{"compound": "monoclinic HfO2", "space_group": "P21/c", "system": "V_O-Mg_Hf, on the O site with 3 Hf neighbours at a mean 2.08 Å, net spin 0 μB at charge 0 and 1 μB at charge -1, in a metastable form at charge 0", "method": "HSE06", "remark": "such energies were too low in their lab check", "vertical optical emission energy, conduction band to defect, charge 0 before capture [eV]": 0.14, "vertical electron photoionization energy of the defect in charge state -1 [eV]": 2.51}